When an O atom (bonded to 2 Ga and 2 Zn; 3.67 Å from the defect) at interstitial H (charge -1; as a hydroxyl; nearest metals Ga at 2.5 Å, Zn at 2.5 Å, In at 3.0 Å, In at 3.0 Å and Ga at 3.0 Å) in amorphous In-Ga-Zn oxide (In:Ga:Zn = 1:3:6) is calculated with HSE06 on r2SCAN geometries (remark: such values missed their lab check; a learned potential made the glass; it may ionize in a larger cell; metals trap two of the electrons, and in HSE06 such forms are almost never as stable as charge +1), the C_Q(¹⁷O) is 2.09 MHz.

When an O atom (bonded to 2 In and 1 Ga at 1.79 to 2.30 Å) in amorphous InGaO_x (In/Ga = 1/2) (pristine structure from quench run 5) is calculated with LAK on r2SCAN geometries (remark: such values missed their lab check; a learned potential made the glass), the C_Q(¹⁷O) is 5.48 MHz.

When an O atom (bonded to 4 Zn at 1.92 to 2.04 Å) in amorphous GaZnO_x (Ga/Zn = 1/2) (pristine structure from quench run 7) is calculated with LAK on r2SCAN geometries (remark: such values missed their lab check; a learned potential made the glass), the C_Q(¹⁷O) is 3.10 MHz.

We ran HSE06 on r2SCAN geometries on an O atom (bonded to 2 Ga and 1 Zn; 3.11 Å from the defect) at an O vacancy (charge 0; the missing O was bonded to 3 Ga and 1 Zn; nearest metals Ga at 1.4 Å, Ga at 1.8 Å, Ga at 2.4 Å, Zn at 2.5 Å and Ga at 3.7 Å) in amorphous In-Ga-Zn oxide (In:Ga:Zn = 1:4:1) (remark: such values missed their lab check; a learned potential made the glass) and found that its C_Q(¹⁷O) is 4.38 MHz.

We ran HSE06 on r2SCAN geometries on an O atom (bonded to 1 Ga and 2 Zn; 1.49 Å from the defect) at interstitial H (charge -1; as a hydroxyl; nearest metals Zn at 2.5 Å, Zn at 2.6 Å, Zn at 2.6 Å, Ga at 2.7 Å and In at 2.7 Å) in amorphous In-Ga-Zn-O (In:Ga:Zn = 2:1:3) (remark: such values missed their lab check; a learned potential made the glass; it may ionize in a larger cell; metals trap two of the electrons, and in HSE06 such forms are almost never as stable as charge +1; the sign means little, as η is near 1) and found that its C_Q(¹⁷O) is 3.29 MHz.

We ran HSE06 on r2SCAN geometries on an O atom (bonded to 4 In; 3.88 Å from the defect) at interstitial H (charge +1; as a hydroxyl; nearest metals Zn at 2.4 Å, In at 2.6 Å, Zn at 2.7 Å, In at 2.7 Å and In at 2.8 Å) in amorphous In-Zn oxide (In:Zn = 5:1) (remark: such values missed their lab check; a learned potential made the glass) and found that its C_Q(¹⁷O) is 2.69 MHz.

We ran HSE06 on r2SCAN geometries on an O atom (of a hydroxyl; neighbours Ga at 1.88 Å (which has 4 O), Zn at 2.07 Å (4 O); H at 0.969 Å; 0.97 Å from the defect) at interstitial H (charge -1; as a hydroxyl; nearest metals Ga at 2.4 Å, Zn at 2.6 Å, In at 3.0 Å, Ga at 3.1 Å and Ga at 3.5 Å) in amorphous In-Ga-Zn-O (In:Ga:Zn = 1:2:1) (remark: such values missed their lab check; a learned potential made the glass; it may ionize in a larger cell; metals trap two of the electrons, and in HSE06 such forms are almost never as stable as charge +1; the sign means little, as η is near 1) and found that its C_Q(¹⁷O) is -6.82 MHz and its quadrupole asymmetry parameter η is 0.91.

We ran r2SCAN on an O atom (bonded to 2 In and 1 Ga; 3.57 Å from the defect) at interstitial H (charge +1; as a hydroxyl; nearest metals In at 2.5 Å, In at 2.5 Å, In at 2.7 Å, Zn at 3.0 Å and In at 3.3 Å) in amorphous In-Ga-Zn-O (In:Ga:Zn = 2:1:2) (remark: such values missed their lab check; a learned potential made the glass) and found that its C_Q(¹⁷O) is 4.86 MHz and its quadrupole asymmetry parameter η is 0.44.